Calculated properties

crystal	space group	case	method	result	experimental value
tetragonal CuZn₂GaSe₄	I-4, No. 82	-	r2SCAN+rVV10	ρ 5.48 g/cc; cohesion energy 3.36 eV/atom	-
tetragonal Ba₃Ti₂O₇	I4/mmm, No. 139	-	r²SCAN	ρ 6.01 g/cc; ΔE vs. competing phases 7 meV/atom; cohesion energy 6.28 eV/atom	-
Sr7Cu8MgO16	I-4m2	-	r2SCAN+U	ρ 5.64 g/cc; ΔE vs. competing phases 63 meV/atom	-
tetragonal In₂BiTe	P4/mmm, No. 123	-	r2SCAN+rVV10	ρ 7.89 g/cc; ΔE vs. competing phases 32 meV/atom; cohesion energy 2.79 eV/atom; DOS(E_F) 0.36 per eV per atom	-
monoclinic ordered Ba₀.₂Sr₀.₈O	C2/m, No. 12	-	r²SCAN	ρ 5.24 g/cc; ΔE vs. competing phases 17 meV/atom; cohesion energy 5.26 eV/atom	-
cubic Bi₁₂TiO₂₀	I23, No. 197	-	r2SCAN+rVV10	ρ 9.17 g/cc; ΔE vs. competing phases -6 meV/atom; cohesion energy 4.35 eV/atom	density = 9074 kg/m³
orthorhombic HfPdAu₂	Pmmn, No. 59	-	r²SCAN	ρ 16.41 g/cc; ΔE vs. competing phases -13 meV/atom; cohesion energy 4.98 eV/atom; DOS(E_F) 0.39 per eV per atom	-
Nb6IrGa	Pm-3	-	r²SCAN	ρ 9.94 g/cc; ΔE vs. competing phases 6 meV/atom; cohesion energy 6.43 eV/atom; DOS(E_F) 0.83 per eV per atom	-
triclinic KAg₃Te₂	P-1, No. 2	treated as non-magnetic	r2SCAN+rVV10	ρ 6.32 g/cc; cohesion energy 3.01 eV/atom	-
K3TaS4	Pnma	-	r2SCAN+rVV10	ρ 3.09 g/cc; ΔE vs. competing phases -197 meV/atom; cohesion energy 4.41 eV/atom	-
triclinic CsSbSe₂	P-1, No. 2	-	r2SCAN+rVV10	ρ 4.83 g/cc; ΔE vs. competing phases -17 meV/atom; cohesion energy 3.09 eV/atom	CsSbSe2 (P21/c): density = 4.92 g/cm³ (direct density measurement)
Tb6HgSe4	Cmcm	-	r2SCAN+rVV10	ρ 8.73 g/cc; ΔE vs. competing phases -5 meV/atom; DOS(E_F) 0.57 per eV per atom	-
orthorhombic TiV₂C₃	Immm, No. 71	-	r²SCAN	ρ 5.54 g/cc; cohesion energy 6.83 eV/atom; DOS(E_F) 0.411 per eV per atom	-
HfZrC	Imma	-	r²SCAN	ρ 9.21 g/cc; ΔE vs. competing phases 12 meV/atom; cohesion energy 7.33 eV/atom; DOS(E_F) 0.31 per eV per atom	-
tetragonal YZnAsO	P4/nmm, No. 129	-	r²SCAN	ρ 5.91 g/cc; ΔE vs. competing phases -24 meV/atom; cohesion energy 4.85 eV/atom	-
tetragonal Ta₅Nb₂	I4/mmm, No. 139	-	r²SCAN	ρ 14.35 g/cc; ΔE vs. competing phases 6 meV/atom; cohesion energy 7.52 eV/atom; DOS(E_F) 1.29 per eV per atom	-